First-principles data

PBEsol predicts that BiAlBa2O6 in Fm-3m, cubic has an average volume per atom of 13.3 A^3/atom.

PBEsol predicts that La2YIn3Se6 in C2/m has an average volume per atom of 29.2 A^3/atom.

rVV10 predicts that Ta2CSeS in P2/m has an average volume per atom of 17.2 A^3/atom.

r2SCAN predicts that WZnAl2 in I-4m2 has an average volume per atom of 14.5 A^3/atom.